Relaxed structures from a DFT study of interstitial Zn at the As core of the perfect 60° dislocation in GaAs (F-43m)

They can include metastable forms and reference structures, such as a clean host or a free molecule. Learned potentials proposed many of the starting structures, and made any amorphous part.

The defect in the dipole's cell (As288Ga288Zn, charge +1, net moment 1 μB), relaxed in r2SCAN:
577
Lattice="18.9511 -19.7375 -0.8986 22.6495 19.7375 0.508 0 0 16.0337" pbc="T T T"
As 24.834 -0.432 -0.219
As 23.023 -3.707 0.022
Ga 18.354 -2.877 0.01
Ga 25.329 -2.869 0.023
Ga 23.186 -6.171 0.148
As 16.113 -3.75 0.092
As 20.647 -16.861 0.204
Ga 23.031 -16.03 0.194
As 23.192 -13.561 0.234
As 25.607 -10.271 0.237
Ga 20.932 -9.454 0.224
As 20.879 -6.992 0.167
As 27.959 -6.919 0.214
Ga 16.274 -6.197 0.223
As 30.337 -3.435 0.194
Ga 16.126 -16.035 0.263
As 16.28 -13.581 0.322
Ga 25.551 -12.76 0.256
Ga 18.583 -12.741 0.262
As 18.627 -10.284 0.266
Ga 27.953 -9.437 0.28
Ga 30.299 -5.991 0.278
Ga 14.072 -9.482 0.378
As 14.016 -7.056 0.38
Ga 11.669 -2.999 0.416
As 11.787 -10.284 0.503
Ga 32.873 -2.737 0.496
As 11.36 -0.575 0.519
Ga 9.472 -6.328 0.607
As 7.165 -7.038 0.712
As 9.467 -3.925 0.707
As 40.408 -0.436 0.663
As 33.499 -0.317 0.738
Ga 35.908 0.448 0.691
As 36.464 2.87 0.834
Ga 5.151 -2.853 0.866
Ga 1.174 0.444 1.046
Ga 32.144 3.971 1.006
Ga 34.448 7.045 0.955
As 5.704 -0.435 1.072
Ga 8.172 0.355 1.091
As 8.843 2.76 1.126
As 29.907 3.114 1.142
As 32.136 6.36 1.056
Ga 27.571 7.08 1.239
Ga 29.822 10.287 1.158
Ga 11.382 3.472 1.296
As 11.323 6.013 1.266
Ga 13.661 6.933 1.342
As 13.66 9.45 1.284
As 27.529 9.5 1.253
Ga 25.322 13.587 1.335
Ga 25.458 3.747 1.416
As 18.422 6.166 1.418
As 25.323 6.191 1.354
Ga 20.727 6.991 1.409
As 20.673 9.45 1.379
Ga 16.005 10.276 1.355
Ga 22.976 10.283 1.351
As 23.02 12.739 1.378
As 16.061 12.762 1.358
Ga 18.42 13.559 1.398
As 25.487 16.04 1.412
As 16.292 2.853 1.489
As 23.224 2.863 1.512
Ga 18.591 3.707 1.507
As 18.611 16.022 1.458
Ga 20.983 16.865 1.463
As 14.61 -0.513 1.693
Ga 16.82 0.427 1.736
Ga 23.638 0.425 1.743
As 21.382 -0.436 1.768
As 28.279 -0.357 1.778
As 19.531 -3.715 2.035
Ga 21.808 -2.878 1.998
As 26.608 -3.656 2.072
Ga 14.969 -2.938 2.093
Ga 28.952 -2.77 2.127
Ga 30.272 0.908 2.065
Ga 19.539 -16.021 2.216
Ga 22.042 -12.735 2.238
As 22.095 -10.269 2.23
Ga 24.424 -9.452 2.23
As 17.425 -7.01 2.229
As 24.391 -6.976 2.169
Ga 19.706 -6.172 2.163
Ga 26.718 -6.137 2.194
As 17.203 -16.883 2.254
As 19.712 -13.562 2.26
Ga 15.185 -12.728 2.339
As 29.119 -10.317 2.303
Ga 17.487 -9.459 2.274
As 31.474 -6.887 2.313
As 15.203 -10.292 2.367
Ga 12.876 -6.271 2.402
As 12.771 -3.853 2.391
Ga 10.639 -9.511 2.525
Ga 33.851 -6.121 2.457
As 34.008 -3.637 2.506
As 10.611 -7.107 2.579
Ga 36.442 -2.86 2.568
Ga 6.069 -6.211 2.743
As 36.959 -0.43 2.685
Ga 39.339 0.424 2.674
As 6.148 -3.779 2.84
Ga 8.445 -3.092 2.779
Ga 32.57 0.733 2.785
Ga 35.467 3.792 2.857
As 35.543 6.215 2.937
As 2.253 -0.415 3.039
As 33.177 3.087 2.978
As 9.047 -0.732 3.1
Ga 4.629 0.433 3.065
As 5.205 2.859 3.099
Ga 7.653 3.619 3.131
Ga 31.002 7.117 3.084
As 30.968 9.52 3.139
Ga 28.768 3.907 3.165
As 7.761 6.111 3.162
As 28.724 6.314 3.225
Ga 10.138 6.893 3.247
As 12.692 2.719 3.337
As 24.116 9.459 3.346
Ga 12.487 10.321 3.267
Ga 26.397 10.306 3.273
As 26.422 12.742 3.32
As 26.607 2.916 3.426
Ga 15.015 3.649 3.445
As 14.89 6.13 3.368
As 21.894 6.166 3.418
Ga 17.218 6.975 3.408
Ga 24.172 7.011 3.362
As 17.182 9.449 3.368
Ga 19.511 10.268 3.383
As 19.567 12.732 3.399
Ga 21.895 13.565 3.392
Ga 24.418 16.889 3.433
Ga 13.189 0.263 3.498
As 19.788 2.865 3.538
Ga 22.06 3.712 3.502
As 22.086 16.023 3.456
Ga 20.215 0.423 3.75
Ga 27.053 0.5 3.731
As 17.964 -0.438 3.782
As 24.834 -0.431 3.792
As 23.022 -3.706 4.032
Ga 18.36 -2.881 4.024
Ga 25.329 -2.868 4.033
As 16.12 -3.755 4.115
As 20.645 -16.859 4.212
Ga 23.026 -16.026 4.208
As 23.191 -13.559 4.243
As 25.608 -10.277 4.243
Ga 20.931 -9.453 4.232
As 20.878 -6.991 4.176
As 27.958 -6.922 4.222
Ga 16.277 -6.198 4.237
Ga 23.185 -6.17 4.156
As 30.335 -3.437 4.202
Ga 16.125 -16.034 4.269
As 16.279 -13.58 4.328
Ga 25.554 -12.768 4.262
Ga 18.582 -12.738 4.27
As 18.626 -10.281 4.274
Ga 27.953 -9.441 4.288
Ga 30.298 -5.993 4.286
Ga 14.072 -9.483 4.387
As 14.018 -7.059 4.39
Ga 11.65 -3.026 4.41
As 11.152 -0.651 4.376
As 11.786 -10.282 4.506
Ga 32.87 -2.738 4.503
Ga 9.472 -6.373 4.617
As 7.16 -7.051 4.722
As 9.472 -3.989 4.73
As 40.412 -0.435 4.666
As 33.494 -0.317 4.746
Ga 35.901 0.449 4.697
As 36.463 2.87 4.841
Ga 5.162 -2.857 4.872
Ga 1.182 0.444 5.047
Ga 32.145 3.971 5.014
Ga 34.448 7.047 4.961
As 5.704 -0.44 5.067
Ga 8.127 0.348 5.072
As 8.826 2.751 5.146
As 32.137 6.36 5.064
As 29.909 3.112 5.15
Ga 27.569 7.077 5.247
Ga 29.816 10.279 5.166
Ga 11.361 3.459 5.292
As 11.319 6.005 5.272
Ga 13.656 6.927 5.346
As 13.658 9.446 5.292
As 27.525 9.496 5.261
Ga 25.328 13.589 5.341
Ga 25.458 3.746 5.425
As 18.414 6.157 5.425
As 25.321 6.19 5.363
Ga 20.721 6.987 5.417
As 20.672 9.447 5.386
Ga 16.003 10.274 5.363
Ga 22.976 10.283 5.358
As 23.025 12.739 5.384
As 16.06 12.761 5.365
Ga 18.419 13.558 5.405
As 25.496 16.042 5.418
As 16.27 2.842 5.492
As 23.224 2.862 5.522
Ga 18.574 3.694 5.514
As 18.611 16.022 5.464
Ga 20.983 16.865 5.469
As 14.466 -0.535 5.608
Ga 16.696 0.399 5.71
As 21.392 -0.438 5.791
As 28.28 -0.358 5.786
Ga 23.645 0.426 5.76
As 19.532 -3.717 6.05
Ga 21.81 -2.881 6.01
As 26.609 -3.657 6.08
Ga 14.94 -2.929 6.094
Ga 28.952 -2.771 6.136
Ga 30.273 0.907 6.075
Ga 19.536 -16.018 6.223
Ga 22.04 -12.734 6.247
As 22.094 -10.268 6.239
Ga 24.424 -9.452 6.236
As 17.426 -7.011 6.243
As 24.391 -6.976 6.175
Ga 19.706 -6.173 6.175
Ga 26.718 -6.138 6.202
As 17.2 -16.881 6.261
As 19.71 -13.56 6.267
Ga 15.186 -12.733 6.347
As 29.119 -10.321 6.312
Ga 17.487 -9.459 6.286
As 31.473 -6.889 6.321
As 15.205 -10.298 6.374
Ga 12.871 -6.275 6.409
As 12.757 -3.861 6.39
Ga 10.641 -9.527 6.537
Ga 33.849 -6.122 6.465
As 34.006 -3.637 6.513
As 10.614 -7.128 6.592
Ga 36.439 -2.861 6.573
As 36.953 -0.43 6.688
Ga 39.329 0.426 6.671
Ga 6.068 -6.212 6.75
As 6.15 -3.78 6.85
Ga 8.451 -3.101 6.775
Ga 32.572 0.733 6.796
Ga 35.467 3.792 6.865
As 35.543 6.215 6.944
As 2.254 -0.415 7.04
As 33.177 3.087 6.986
As 9.049 -0.736 7.082
Ga 4.634 0.435 7.065
As 5.203 2.861 7.109
Ga 7.65 3.62 7.147
Ga 31.001 7.113 7.092
As 30.967 9.515 7.146
Ga 28.769 3.905 7.172
As 7.76 6.111 7.174
As 28.723 6.311 7.233
As 12.678 2.713 7.338
Ga 10.138 6.888 7.255
Ga 12.487 10.318 7.274
Ga 26.394 10.304 7.281
As 26.421 12.74 7.328
As 26.607 2.913 7.434
Ga 15.001 3.645 7.45
As 14.885 6.126 7.375
As 21.889 6.161 7.425
Ga 17.214 6.97 7.415
Ga 24.168 7.008 7.37
As 17.18 9.445 7.375
As 24.114 9.456 7.354
Ga 19.51 10.265 7.39
As 19.566 12.73 7.405
Ga 21.894 13.564 7.397
Ga 24.417 16.889 7.435
Ga 13.15 0.253 7.479
As 19.778 2.861 7.543
Ga 22.053 3.707 7.509
As 22.085 16.022 7.46
Ga 20.173 0.417 7.744
Ga 27.057 0.499 7.741
As 17.911 -0.443 7.754
As 24.839 -0.433 7.804
As 23.025 -3.709 8.042
Ga 18.345 -2.879 8.029
Ga 25.331 -2.871 8.042
As 16.103 -3.745 8.118
As 20.643 -16.86 8.218
Ga 23.027 -16.025 8.219
As 25.607 -10.271 8.25
Ga 20.931 -9.454 8.242
As 20.879 -6.993 8.187
As 27.959 -6.922 8.23
Ga 16.27 -6.192 8.246
Ga 23.186 -6.173 8.166
As 30.337 -3.437 8.21
Ga 16.125 -16.035 8.28
As 16.278 -13.58 8.34
As 23.19 -13.558 8.25
Ga 25.551 -12.759 8.268
Ga 18.582 -12.741 8.281
As 18.626 -10.284 8.285
Ga 27.954 -9.441 8.295
Ga 30.299 -5.993 8.294
Ga 14.074 -9.495 8.393
As 14.02 -7.073 8.389
Ga 11.638 -3.031 8.403
As 11.134 -0.657 8.397
As 11.787 -10.291 8.519
Ga 32.873 -2.738 8.512
Ga 9.468 -6.385 8.621
As 7.155 -7.057 8.729
As 9.467 -4.001 8.731
As 40.393 -0.436 8.664
Ga 35.907 0.449 8.708
As 33.499 -0.317 8.756
Ga 5.145 -2.862 8.874
As 36.463 2.871 8.85
Ga 1.151 0.448 9.031
Ga 32.144 3.968 9.022
Ga 34.448 7.04 8.972
As 5.678 -0.446 9.072
Ga 8.115 0.315 9.051
As 32.136 6.356 9.072
As 8.817 2.73 9.155
As 29.909 3.109 9.158
Ga 29.813 10.273 9.172
Ga 11.34 3.446 9.285
As 11.318 5.997 9.284
Ga 27.566 7.073 9.254
As 13.657 9.444 9.3
As 27.521 9.492 9.269
Ga 25.321 13.584 9.347
Ga 25.455 3.743 9.431
As 18.412 6.154 9.432
As 25.319 6.186 9.37
Ga 13.654 6.924 9.353
Ga 20.719 6.984 9.424
As 20.669 9.444 9.394
Ga 16.002 10.271 9.37
Ga 22.973 10.28 9.365
As 23.019 12.735 9.391
As 16.058 12.759 9.373
Ga 18.417 13.556 9.411
As 25.483 16.036 9.423
As 16.264 2.838 9.497
As 23.221 2.86 9.527
Ga 18.569 3.691 9.521
As 18.607 16.02 9.47
Ga 20.977 16.863 9.471
As 14.443 -0.528 9.626
Ga 16.688 0.391 9.708
As 21.377 -0.44 9.783
As 28.283 -0.359 9.796
Ga 23.633 0.423 9.76
Ga 21.804 -2.881 10.015
As 19.527 -3.716 10.052
As 26.61 -3.658 10.089
Ga 14.943 -2.922 10.111
Ga 28.954 -2.772 10.144
Ga 30.275 0.905 10.085
Ga 19.539 -16.025 10.234
As 22.096 -10.27 10.248
Ga 24.425 -9.453 10.246
As 17.423 -7.01 10.248
As 24.392 -6.978 10.185
Ga 19.704 -6.172 10.182
Ga 26.719 -6.138 10.21
As 17.202 -16.883 10.271
As 19.713 -13.565 10.277
Ga 22.042 -12.736 10.258
As 29.12 -10.319 10.32
Ga 17.486 -9.46 10.293
As 31.475 -6.887 10.33
Ga 15.185 -12.73 10.359
As 15.202 -10.295 10.388
Ga 12.874 -6.31 10.409
As 12.769 -3.897 10.364
Ga 10.637 -9.533 10.546
Ga 33.851 -6.121 10.473
As 34.009 -3.636 10.523
As 10.607 -7.134 10.601
Ga 36.443 -2.861 10.583
As 36.962 -0.43 10.7
Ga 39.342 0.423 10.689
Ga 6.056 -6.226 10.755
Ga 8.415 -3.124 10.754
Ga 32.574 0.733 10.805
As 6.119 -3.796 10.855
Ga 35.467 3.792 10.876
As 2.195 -0.417 11.029
Ga 4.549 0.441 11.034
As 33.177 3.088 10.996
As 35.543 6.214 10.956
As 8.841 -0.743 11.125
As 5.207 2.855 11.116
Ga 30.999 7.108 11.099
Ga 7.67 3.632 11.162
Ga 28.767 3.902 11.18
As 7.757 6.122 11.176
As 28.721 6.308 11.24
As 30.963 9.509 11.153
Ga 10.137 6.891 11.262
Ga 12.488 10.321 11.282
Ga 26.389 10.297 11.289
As 26.409 12.731 11.335
As 12.678 2.757 11.367
As 26.605 2.912 11.441
As 14.888 6.135 11.385
As 21.888 6.16 11.433
Ga 17.219 6.973 11.423
Ga 24.166 7.005 11.378
As 17.18 9.447 11.383
As 24.109 9.452 11.362
Ga 19.509 10.264 11.398
As 19.562 12.728 11.413
Ga 21.888 13.561 11.404
Ga 24.398 16.884 11.437
As 19.78 2.86 11.548
Ga 15.023 3.66 11.463
Ga 22.054 3.706 11.516
As 22.071 16.018 11.466
Ga 13.298 0.368 11.563
Ga 20.18 0.416 11.746
Ga 27.053 0.497 11.746
As 17.919 -0.443 11.753
As 24.834 -0.434 11.805
As 23.023 -3.709 12.047
Ga 18.351 -2.877 12.036
Ga 25.329 -2.871 12.048
As 11.149 -0.786 11.986
As 16.11 -3.749 12.122
As 20.647 -16.863 12.229
Ga 23.03 -16.033 12.225
Ga 20.931 -9.454 12.25
As 20.879 -6.992 12.193
As 27.96 -6.921 12.239
Ga 23.186 -6.173 12.173
As 30.338 -3.436 12.219
Ga 16.127 -16.037 12.289
As 16.28 -13.582 12.348
As 23.193 -13.564 12.26
Ga 25.554 -12.764 12.28
Ga 18.583 -12.742 12.288
As 18.627 -10.285 12.291
As 25.608 -10.274 12.26
Ga 27.954 -9.44 12.304
Ga 16.271 -6.196 12.253
Ga 30.3 -5.992 12.303
Ga 14.071 -9.485 12.409
As 14.014 -7.059 12.411
Ga 11.633 -3.183 12.388
As 11.785 -10.285 12.531
Ga 32.874 -2.738 12.521
Ga 9.455 -6.401 12.632
As 7.142 -7.069 12.736
As 9.418 -4.012 12.73
As 40.411 -0.437 12.685
Ga 35.909 0.447 12.717
As 33.501 -0.318 12.764
Ga 5.107 -2.863 12.874
As 36.464 2.869 12.86
As 5.549 -0.454 13.034
Zn 7.838 0.487 12.951
Ga 32.144 3.97 13.032
Ga 34.447 7.044 12.982
Ga 1.179 0.442 13.068
As 32.135 6.359 13.082
As 8.836 2.747 13.164
As 29.908 3.112 13.168
Ga 29.809 10.263 13.179
Ga 11.339 3.483 13.323
As 11.326 6.02 13.297
Ga 27.565 7.069 13.262
As 13.661 9.452 13.309
As 27.517 9.487 13.277
Ga 25.455 3.741 13.439
As 18.416 6.159 13.442
As 25.317 6.184 13.378
Ga 13.663 6.935 13.367
Ga 20.722 6.985 13.433
As 20.668 9.444 13.403
Ga 16.005 10.277 13.379
Ga 22.971 10.277 13.374
As 23.01 12.731 13.399
As 16.061 12.763 13.382
Ga 18.42 13.559 13.422
Ga 25.31 13.577 13.354
As 25.457 16.026 13.429
As 16.28 2.847 13.508
As 23.221 2.86 13.535
Ga 18.583 3.697 13.529
As 18.611 16.022 13.481
Ga 20.983 16.864 13.486
As 14.472 -0.513 13.667
Ga 16.722 0.404 13.711
As 21.382 -0.44 13.787
As 28.28 -0.358 13.803
Ga 23.637 0.423 13.766
Ga 21.807 -2.881 14.022
As 19.53 -3.716 14.06
As 26.609 -3.657 14.096
Ga 14.95 -2.931 14.105
Ga 30.273 0.906 14.093
Ga 19.54 -16.024 14.242
As 24.392 -6.977 14.193
Ga 19.706 -6.172 14.189
Ga 26.718 -6.137 14.219
Ga 28.952 -2.771 14.152
As 17.203 -16.884 14.28
As 19.713 -13.565 14.284
Ga 22.043 -12.736 14.264
As 22.096 -10.27 14.256
As 29.12 -10.313 14.329
Ga 17.488 -9.461 14.3
Ga 24.425 -9.453 14.254
As 17.426 -7.013 14.254
As 31.475 -6.886 14.339
Ga 10.665 -0.499 14.293
Ga 15.186 -12.732 14.366
As 15.204 -10.296 14.395
Ga 12.865 -6.272 14.43
As 12.756 -3.844 14.416
Ga 33.852 -6.12 14.482
As 34.01 -3.636 14.532
Ga 10.638 -9.519 14.558
As 10.606 -7.114 14.615
Ga 36.444 -2.861 14.593
As 36.962 -0.43 14.71
Ga 39.342 0.422 14.699
Ga 6.032 -6.259 14.765
Ga 8.35 -3.17 14.771
Ga 32.573 0.733 14.812
As 6.063 -3.839 14.855
Ga 35.467 3.791 14.884
As 8.395 -0.748 14.963
As 33.177 3.087 15.004
As 35.543 6.214 14.964
As 2.239 -0.417 15.073
Ga 4.618 0.427 15.093
As 5.215 2.853 15.122
Ga 7.665 3.633 15.14
Ga 31.001 7.116 15.11
Ga 28.767 3.907 15.189
As 7.759 6.122 15.195
As 28.723 6.313 15.25
As 30.966 9.518 15.164
Ga 10.136 6.899 15.275
Ga 12.489 10.323 15.292
Ga 26.383 10.285 15.299
As 26.39 12.714 15.344
As 12.717 2.737 15.377
As 14.898 6.145 15.395
As 21.888 6.159 15.442
Ga 17.226 6.981 15.434
Ga 24.166 7.001 15.387
As 24.104 9.446 15.371
As 17.185 9.454 15.393
Ga 19.513 10.269 15.408
As 19.566 12.733 15.423
Ga 21.893 13.565 15.417
As 26.606 2.914 15.45
Ga 15.036 3.67 15.473
Ga 22.057 3.706 15.525
As 22.081 16.022 15.481
Ga 24.411 16.889 15.459
As 19.784 2.862 15.559
Ga 13.418 0.335 15.678
As 17.932 -0.438 15.767
Ga 20.192 0.417 15.751
Ga 27.053 0.499 15.755
